Calculated properties

## clean Pd(111) surface, surface Pd atom (bonded to 9 Pd, and to C of the adsorbate; 0.2 Å above the adsorbate-free surface's top heavy atom; one of 2 alike) beside reacted GaEt3 (split into C2H5Ga (on Pd) and 2 × C2H5 (on Pd)), adsorbed at an areal density of 0.95/nm²
RPBE ΔSCF on r2SCAN+rVV10 geometries results
remark: its lab check passed, but had no case like this; other products may be lower
BE(Pd 3d5/2) relative to the Fermi edge with single-line experimental calibration: 335.82 eV
Pd 3d5/2 binding energy shift relative to the substrate peak: 0.74 eV